HgAlSeBr (P3m1); r²SCAN+rVV10; hole mass (in the ab plane) 0.63 m_e; hole mass (along c) 1.5 m_e
AgH3C5O3S (P-1, No. 2); DFT (r2SCAN); hole mass (at 17° from the normal to the ab plane) 1.5 m_e; hole mass (at 23° from [1−10]) 5.5 m_e; hole mass (at 14° from [110]) 8.6 m_e
Li4ZnH6 (Cc, No. 9); DFT (r2SCAN); hole mass (along b) 1.1 m_e; hole mass (at 10° from a) 1.8 m_e; hole mass (at 10° from the normal to the ab plane) 3.0 m_e
bismuth telluride chloride (P6_3mc, No. 186); r²SCAN+rVV10; hole mass (in the ab plane) 1.2 m_e; hole mass (along c) 0.63 m_e